| Crystal | Space group | System | Method | Minimum Ar-Al distance [angstrom] | Minimum Ar-Ru distance [angstrom] | off-center displacement of Ar from the vacancy at the nearest ideal Al site [angstrom] |
|---|---|---|---|---|---|---|
| Ru2Al3 | I4/mmm | argon interstitial defect (Ar_i), lowest-energy site, Ar coordinated by 2 Al and 4 Ru, host Al pushed off lattice sites | r2SCAN meta-GGA | 2.25 | 2.34 | 1.54 |